Calculated properties

compound, case, method, remark, result
F on O's site in amorphous In-Ga-Zn oxide (In:Ga:Zn = 2:1:2), "at an O site originally bonded to Ga at 1.90 Å, Zn at 2.05 Å, Zn at 2.05 Å, Zn at 2.05 Å", HSE, a learned potential made the glass; not checked against measurements; one site in one model, reaction energy ΔE for V_O (charge 0) + ½F2 → filled site (charge +1) with EF at the conduction band minimum (negative if favourable) -5.09 eV; reaction energy ΔE for V_O (charge +2) + ½F2 → filled site (charge +1) with EF at the conduction band minimum (negative if favourable) -4.17 eV
chlorine substituting for oxygen in amorphous gallium zinc oxide with Ga:Zn = 1:1, in place of an O atom that had two Ga neighbors at 1.84 and 1.89 Å and one Zn neighbor at 1.91 Å, r²SCAN, a learned potential made the glass; not checked against measurements; one site in one model, reaction energy ΔE for V_O (charge 0) + ½Cl2 → filled site (charge +1) with EF at the conduction band minimum (negative if favourable) -1.71 eV; reaction energy ΔE for V_O (charge +2) + ½Cl2 → filled site (charge +1) with EF at the conduction band minimum (negative if favourable) -2.57 eV
single F-for-O substitution in an amorphous oxide with cation composition In:Ga:Zn = 2:1:3, "O site with initial bond lengths O–In = 2.05, 2.28, 2.29 Å and O–Zn = 2.16 Å", r²SCAN, a learned potential made the glass; not checked against measurements; one site in one model, reaction energy ΔE for V_O (charge 0) + ½F2 → filled site (charge +1) with EF at the conduction band minimum (negative if favourable) -4.73 eV; reaction energy ΔE for V_O (charge +2) + ½F2 → filled site (charge +1) with EF at the conduction band minimum (negative if favourable) -3.77 eV
F on O's site in amorphous InGaZnO4, "at an O site originally bonded to Ga at 1.82 Å, Zn at 2.01 Å, In at 2.11 Å", HSE, a learned potential made the glass; not checked against measurements; one site in one model, reaction energy ΔE for V_O (charge 0) + ½F2 → filled site (charge +1) with EF at the conduction band minimum (negative if favourable) -4.05 eV; reaction energy ΔE for V_O (charge +2) + ½F2 → filled site (charge +1) with EF at the conduction band minimum (negative if favourable) -4.51 eV
single N-for-O substitution in an amorphous oxide with cation composition In:Ga:Zn = 4:2:3, "at an O site with original In–O bond lengths of 2.05, 2.10 and 2.11 Å", HSE, "a learned potential made the glass; not checked against measurements, and a related check on crystals missed; one site in one model", reaction energy ΔE for V_O (charge 0) + ½N2 → filled site (charge -1) with EF at the conduction band minimum (negative if favourable) 1.26 eV; reaction energy ΔE for V_O (charge +2) + ½N2 → filled site (charge -1) with EF at the conduction band minimum (negative if favourable) 0.82 eV
fluorine substituting for oxygen in amorphous indium zinc oxide with In:Zn = 2:1, "at an O site originally bonded to Zn at 1.87 Å, In at 2.04 Å, Zn at 2.05 Å", HSE, a learned potential made the glass; not checked against measurements; one site in one model, reaction energy ΔE for V_O (charge 0) + ½F2 → filled site (charge +1) with EF at the conduction band minimum (negative if favourable) -4.07 eV; reaction energy ΔE for V_O (charge +2) + ½F2 → filled site (charge +1) with EF at the conduction band minimum (negative if favourable) -4.93 eV
nitrogen substituting for oxygen in amorphous indium zinc oxide with In:Zn = 1:2, O site originally coordinated by two Zn at 1.95 and 1.98 Å and two In at 2.17 and 2.28 Å, HSE, "a learned potential made the glass; not checked against measurements, and a related check on crystals missed; one site in one model", reaction energy ΔE for V_O (charge 0) + ½N2 → filled site (charge -1) with EF at the conduction band minimum (negative if favourable) 1.50 eV; reaction energy ΔE for V_O (charge +2) + ½N2 → filled site (charge -1) with EF at the conduction band minimum (negative if favourable) 3.45 eV
chlorine substituting for oxygen in amorphous gallium zinc oxide with Ga:Zn = 1:5, "where the host O had one 1.84 Å bond to Ga and three bonds to Zn of 1.96, 2.06 and 2.15 Å", HISS, a learned potential made the glass; not checked against measurements; one site in one model, reaction energy ΔE for V_O (charge 0) + ½Cl2 → filled site (charge +1) with EF at the conduction band minimum (negative if favourable) -1.52 eV; reaction energy ΔE for V_O (charge +2) + ½Cl2 → filled site (charge +1) with EF at the conduction band minimum (negative if favourable) -3.92 eV
F on O's site in amorphous Ga-Zn oxide (Ga:Zn = 1:2), "at an O site originally bonded to Ga at 1.85 Å, Zn at 1.97 Å, Zn at 2.02 Å, Zn at 2.12 Å", HISS, a learned potential made the glass; not checked against measurements; one site in one model, reaction energy ΔE for V_O (charge 0) + ½F2 → filled site (charge +1) with EF at the conduction band minimum (negative if favourable) -4.33 eV; reaction energy ΔE for V_O (charge +2) + ½F2 → filled site (charge +1) with EF at the conduction band minimum (negative if favourable) -5.75 eV
single F-for-O substitution in an amorphous oxide with cation composition In:Ga:Zn = 1:2:1, "O site with initial bond lengths O–Ga = 1.95 and 1.98 Å, O–Zn = 2.03 Å, O–In = 2.16 Å", HSE06 (relaxed in HSE06), a learned potential made the glass; not checked against measurements; one site in one model; includes a lasting rearrangement of the glass, reaction energy ΔE for V_O (charge 0) + ½F2 → filled site (charge +1) with EF at the conduction band minimum (negative if favourable) -4.29 eV; reaction energy ΔE for V_O (charge +2) + ½F2 → filled site (charge +1) with EF at the conduction band minimum (negative if favourable) -4.77 eV
N on O's site in amorphous In-Ga-Zn oxide (In:Ga:Zn = 1:1:4), "at an O site originally bonded to Zn at 1.97 Å, Zn at 1.97 Å, In at 2.08 Å, In at 2.48 Å", HSE, "a learned potential made the glass; not checked against measurements, and a related check on crystals missed; one site in one model", reaction energy ΔE for V_O (charge 0) + ½N2 → filled site (charge -1) with EF at the conduction band minimum (negative if favourable) 1.05 eV; reaction energy ΔE for V_O (charge +2) + ½N2 → filled site (charge -1) with EF at the conduction band minimum (negative if favourable) 0.72 eV
single F-for-O substitution in an amorphous oxide with cation composition In:Ga:Zn = 4:1:1, in place of an O atom that had two Ga neighbors at 1.85 and 1.87 Å and one In neighbor at 2.13 Å, HISS, a learned potential made the glass; not checked against measurements; one site in one model, reaction energy ΔE for V_O (charge 0) + ½F2 → filled site (charge +1) with EF at the conduction band minimum (negative if favourable) -4.50 eV; reaction energy ΔE for V_O (charge +2) + ½F2 → filled site (charge +1) with EF at the conduction band minimum (negative if favourable) -4.42 eV
nitrogen substituting for oxygen in amorphous gallium zinc oxide with Ga:Zn = 2:1, "at an O site with original Ga–O bond lengths of 1.84, 1.86 and 1.87 Å", HSE, "a learned potential made the glass; not checked against measurements, and a related check on crystals missed; one site in one model", reaction energy ΔE for V_O (charge 0) + ½N2 → filled site (charge -1) with EF at the conduction band minimum (negative if favourable) -1.42 eV; reaction energy ΔE for V_O (charge +2) + ½N2 → filled site (charge -1) with EF at the conduction band minimum (negative if favourable) -3.25 eV
single N-for-O substitution in an amorphous oxide with cation composition In:Ga:Zn = 2:1:1, in place of an O atom that had two Ga neighbors at 1.86 and 1.90 Å and one In neighbor at 2.05 Å, HISS, "a learned potential made the glass; not checked against measurements, and a related check on crystals missed; one site in one model", reaction energy ΔE for V_O (charge 0) + ½N2 → filled site (charge -1) with EF at the conduction band minimum (negative if favourable) 0.13 eV; reaction energy ΔE for V_O (charge +2) + ½N2 → filled site (charge -1) with EF at the conduction band minimum (negative if favourable) -0.61 eV
fluorine substituting for oxygen in amorphous indium zinc oxide with In:Zn = 1:5, "O site originally coordinated by four Zn atoms at 1.94, 1.94, 2.03 and 2.14 Å", HISS, a learned potential made the glass; not checked against measurements; one site in one model, reaction energy ΔE for V_O (charge 0) + ½F2 → filled site (charge +1) with EF at the conduction band minimum (negative if favourable) -4.99 eV; reaction energy ΔE for V_O (charge +2) + ½F2 → filled site (charge +1) with EF at the conduction band minimum (negative if favourable) -4.59 eV
N on O's site in amorphous In-Zn oxide (In:Zn = 5:1), "at an O site originally bonded to In at 2.06 Å, In at 2.13 Å, In at 2.24 Å", r²SCAN, "a learned potential made the glass; not checked against measurements, and a related check on crystals missed; one site in one model; in a larger cell the conduction band may take its electrons", reaction energy ΔE for V_O (charge 0) + ½N2 → filled site (charge -1) with EF at the conduction band minimum (negative if favourable) 1.41 eV